DFT results

Crystal; Space group; Method; Lowest zone-center optical phonon frequency (negative if imaginary) [cm-1]
BaLa2Au; P4mm; PBEsol; 48.32